Simulation summary

[SevenNet-0 (machine-learned potential)] BaSb₃ (P2₁/c): lowest zone-centre optic mode frequency (negative when imaginary) = 15.35 cm^-1
[SevenNet-l3i5 (machine-learned potential)] AuCoTi₆ (I4/mmm) (remark: doubtful: it relaxed to a cell whose proportions differ from the given one's by over 8%): lowest zone-centre optic mode frequency (negative when imaginary) = 47.31 cm^-1
[PET-OMAD-S (machine-learned potential)] CdMo₂C (R3m): lowest zone-centre optic mode frequency (negative when imaginary) = 74.02 cm^-1
[MACE-MPA-0 (machine-learned potential)] ZnSnCd₂O₄ (Imm2): lowest zone-centre optic mode frequency (negative when imaginary) = -55.19 cm^-1
[DFT-HSE06] HgKCl₃ (Pm-3m): lowest zone-centre optic mode frequency (negative when imaginary) = -43.89 cm^-1
[HSE06+D3(BJ)] Ca₆SO₂Br₆ (P-31m): lowest zone-centre optic mode frequency (negative when imaginary) = 59.50 cm^-1
[SevenNet-0 (machine-learned potential)] Ag₃PrSb₂ (P-3m1): lowest zone-centre optic mode frequency (negative when imaginary) = 50.99 cm^-1
[HSE06+D3] CCl3F3Si (C2/m), at 1.5 GPa: lowest zone-centre optic mode frequency (negative when imaginary) = 18.09 cm^-1
[DFT-PBEsol] Ba3SrTi4O10 (I4/mmm): lowest zone-centre optic mode frequency (negative when imaginary) = 79.44 cm^-1
[Stillinger-Weber (force field)] Hg₂Cd₅Se₂Te₅ (R3m): lowest zone-centre optic mode frequency (negative when imaginary) = 20.39 cm^-1
[SevenNet-l3i5 (machine-learned potential)] Zn₂Au₂LaLi (C2/m): lowest zone-centre optic mode frequency (negative when imaginary) = 42.29 cm^-1
[DFT-PBEsol] Sr₃SiH₂ (Cmcm): lowest zone-centre optic mode frequency (negative when imaginary) = 42.83 cm^-1
[DFT-PBEsol] AlW₅ (C2/m): lowest zone-centre optic mode frequency (negative when imaginary) = 116.6 cm^-1
[PET-MAD-S 1.6 (machine-learned potential)] HgLiCsTe₂ (I-4m2): lowest zone-centre optic mode frequency (negative when imaginary) = 41.05 cm^-1
[MACE-MPA-0 (machine-learned potential)] Ti₂Hf₂C₃ (C2/m): lowest zone-centre optic mode frequency (negative when imaginary) = 125.7 cm^-1
[DFT-PBEsol] BiInTa₆ (Pm-3): lowest zone-centre optic mode frequency (negative when imaginary) = 66.21 cm^-1
[SOGGA] InHgAsS (R3m): lowest zone-centre optic mode frequency (negative when imaginary) = 27.28 cm^-1
[MACE-MPA-0 (machine-learned potential)] BiFeBa₂O₆ (Fm-3m) (remark: not the ground state): lowest zone-centre optic mode frequency (negative when imaginary) = -37.22 cm^-1
[MACE-MPA-0 (machine-learned potential)] CoPdCu (Imm2): lowest zone-centre optic mode frequency (negative when imaginary) = 127.7 cm^-1
[DFT-HSE06] In₃AuZr₄ (P4/mmm): lowest zone-centre optic mode frequency (negative when imaginary) = 53.35 cm^-1
[PET-OMat-S+D3(BJ) (machine-learned potential)] C5H9NO3S (P1), at 4.5 GPa: lowest zone-centre optic mode frequency (negative when imaginary) = 106.7 cm^-1
[rVV10] FeSi2C6P6 (P-31m): lowest zone-centre optic mode frequency (negative when imaginary) = 33.40 cm^-1
[EAM (force field)] Co₅NiMoTi (Pmm2): lowest zone-centre optic mode frequency (negative when imaginary) = 125.5 cm^-1
[PET-OMAD-S (machine-learned potential)] Zn₅In₂ (R-3m): lowest zone-centre optic mode frequency (negative when imaginary) = 35.67 cm^-1
[PET-OMat-S (machine-learned potential)] K2PbCl4 (C2/m): lowest zone-centre optic mode frequency (negative when imaginary) = 46.07 cm^-1
[DFT-PBEsol] B1 CdO, +2.25% uniaxial strain along [001], other dimensions held: lowest zone-centre optic mode frequency (negative when imaginary) = 196.5 cm^-1
[SevenNet-l3i5 (machine-learned potential)] DyZnAl (P-62m): lowest zone-centre optic mode frequency (negative when imaginary) = 66.73 cm^-1
[MACE-MPA-0 (machine-learned potential)] Ni₅PtCo (R3m): lowest zone-centre optic mode frequency (negative when imaginary) = 51.46 cm^-1
[rVV10] C₁₆H₃₀Si₂ (P-1), at 1.5 GPa (remark: doubtful: the cell isn't fully relaxed): lowest zone-centre optic mode frequency (negative when imaginary) = 64.78 cm^-1
[MACE-MPA-0 (machine-learned potential)] PtNi₃Y₄ (P4/mmm): lowest zone-centre optic mode frequency (negative when imaginary) = 47.88 cm^-1
[PET-OMat-S (machine-learned potential)] Zn₂Fe₂LaC (P4/mmm): lowest zone-centre optic mode frequency (negative when imaginary) = 136.7 cm^-1
[DFT-r2SCAN] Zn₂CdMgSe₂S₂ (Cm): lowest zone-centre optic mode frequency (negative when imaginary) = 41.78 cm^-1, ⟨ε∞⟩ = 5.398, mean long-wavelength refractive index = 2.323